[r2SCAN+rVV10] As1 Ba4 N1 (P2/m): arsenic electric field gradient (Vzz) = 4.29 ×10²¹ V/m², η of the EFG at As = 0.95, magnitude of the As quadrupole coupling constant = 32.2 MHz, highest As NQR frequency = 18.4 MHz, nitrogen electric field gradient (Vzz) = -0.81 ×10²¹ V/m², η of the EFG at N = 0.65
[DFT (r2SCAN)] F8 Ir1 Rb3 (P63mc): rubidium electric field gradient (Vzz) = -2.19 ×10²¹ V/m², η of the EFG at Rb = 0.09, magnitude of the Rb quadrupole coupling constant = 7.06 MHz, highest Rb NQR frequency = 3.54 MHz